InSbS₃ (Cm, No. 8), under an applied pressure of 0.5 GPa by PBEsol -> volume 29.2 A^3/atom